Simulation summary

When Fe4PdRu in Cmme, #67 (2 + 2 superlattice) is calculated with GGA-PBE (remark: doubtful), the formation energy from the elements is 0.11 eV atom⁻¹.

We ran GGA-PBE on SSeTe2Zn4 in P3m1, #156 (2 + 2 superlattice) and found that its formation energy from the elements is -0.56 eV atom⁻¹.

When B2HfTi in Pmc21, #26 is calculated with GGA-PBEsol, the formation energy from the elements is -0.82 eV atom⁻¹.

When Ru2Co2Zn2SiGe in P-4m2 (1 + 1 superlattice) is calculated with DFT-LDA (remark: doubtful: it includes the strain energy of another functional's geometry), the formation energy from the elements is -0.28 eV atom⁻¹.

When AlB2InN4 in P3m1, #156 (3 + 3 superlattice) is calculated with MACE-MPA-0 (machine-learned potential), the formation energy from the elements is -0.40 eV atom⁻¹.

When B2FeMn in Pmn21, #31 is calculated with RPBE (remark: doubtful: it includes the strain energy of another functional's geometry), the formation energy from the elements is -0.40 eV atom⁻¹.

We ran GGA-PBEsol on IrPd in Pmmn, #59 (2 + 2 superlattice) and found that its formation energy from the elements is 0.06 eV atom⁻¹.

When H8Hf2SnZr in R-3m, #166 (1 + 1 superlattice) is calculated with r2SCAN+SOC (remark: doubtful: it includes the strain energy of another functional's geometry), the formation energy from the elements is -0.26 eV atom⁻¹.

We ran GGA-PBE on CHfN2NbZr in P4/mmm, #123 (1 + 1 superlattice) and found that its formation energy from the elements is -1.30 eV atom⁻¹.

We ran GGA-PBEsol on As2Ni4PSb in Pmm2, #25 (2 + 2 superlattice) and found that its formation energy from the elements is -0.33 eV atom⁻¹.

When a two-dimensional crystal of MoS2 is calculated with rev-vdW-DF2 (remark: doubtful: it includes the strain energy of another functional's geometry), the formation energy from the elements is -0.97 eV atom⁻¹.

When Ga2LaPd2 in P4/nmm, #129 is calculated with r²SCAN (remark: doubtful: it includes the strain energy of another functional's geometry), the formation energy from the elements is -0.88 eV atom⁻¹.

When Ga2InO6Sc in P-6m2, #187 (2 + 2 superlattice) is calculated with WC, the formation energy from the elements is -2.26 eV atom⁻¹.

When CsLuSe2 in R-3m, #166 is calculated with r²SCAN, the formation energy from the elements is -1.95 eV atom⁻¹.

When BrCl2IK4 in P2/m, #10 (3 + 3 superlattice) is calculated with GGA-PBE, the formation energy from the elements is -1.85 eV atom⁻¹.

When Li2CuGe in F-43m is calculated with MACE-MPA-0 (machine-learned potential), the formation energy from the elements is -0.32 eV atom⁻¹.

We ran r²SCAN on GeSi3Ta2Zr2 in Pm, #6 (remark: doubtful: it includes the strain energy of another functional's geometry) and found that its formation energy from the elements is -0.36 eV atom⁻¹.

When MgZnCd2Te4 in Pmm2 (1 + 1 superlattice) is calculated with rSCAN (remark: doubtful: it includes the strain energy of another functional's geometry), the formation energy from the elements is -0.67 eV atom⁻¹.

We ran DFT-LDA on LaYSc2O6 in P-3m1 (1 + 1 superlattice) (remark: doubtful: it includes the strain energy of another functional's geometry) and found that its formation energy from the elements is -3.86 eV atom⁻¹.

When EuGe2 in P6/mmm, #191 is calculated with r²SCAN (remark: doubtful: it includes the strain energy of another functional's geometry), the formation energy from the elements is -0.54 eV atom⁻¹.

We ran GGA-PBE on Cu6PdRhN2 in P4/mmm (2 + 2 superlattice) and found that its formation energy from the elements is 0.22 eV atom⁻¹.

We ran GGA-PBE on BaO6SnSrZr in Pmmm, #47 (1 + 1 superlattice) and found that its formation energy from the elements is -2.75 eV atom⁻¹.

When Pb4SSe2Te in P4mm, #99 (1 + 1 superlattice) is calculated with SevenNet-l3i5 (machine-learned potential), the formation energy from the elements is -0.50 eV atom⁻¹.

We ran PET-MAD-S 1.6+D3(BJ) (machine-learned potential) on CdS2Zn in P3m1, #156 and found that its formation energy from the elements is -0.92 eV atom⁻¹.

We ran GGA-PBE on CHfNTi in C2/m, #12 (1 + 1 superlattice) and found that its formation energy from the elements is -1.37 eV atom⁻¹.

We ran GGA-PBEsol on YInAlN3 in P3m1 and found that its formation energy from the elements is -0.88 eV atom⁻¹.

When SSe3Sn4 in Pm, #6 is calculated with r²SCAN (remark: doubtful: it includes the strain energy of another functional's geometry), the formation energy from the elements is -0.45 eV atom⁻¹.

We ran r²SCAN on Br3Cl3Cs2W in R3m, #160 (1 + 1 superlattice) and found that its formation energy from the elements is -1.48 eV atom⁻¹.

When Au4Pt in R-3m, #166 is calculated with GGA-PBEsol, the formation energy from the elements is 0.01 eV atom⁻¹.

We ran WC on C2Ge2NbSiSn2 in P3m1, #156 (1 + 1 superlattice) (remark: doubtful: it includes the strain energy of another functional's geometry) and found that its formation energy from the elements is 0.56 eV atom⁻¹.

When RuRhCoNi in Pc (2 + 2 superlattice) is calculated with PET-OMat-S (machine-learned potential), the formation energy from the elements is 0.10 eV atom⁻¹.

When AlO3Sc in Pm-3m, #221 is calculated with SevenNet-l3i5 (machine-learned potential), the formation energy from the elements is -2.83 eV atom⁻¹.